Simulation summary

Crystal, Symmetry, Theory, Remark, Alloy formation enthalpy from the Cm parent compounds Zn3SSeTe and Mg3SSeTe [meV per atom]
triclinic MgZn2SSeTe, P1, r2SCANh, doubtful: it includes the strain energy of another functional's geometry, 18.90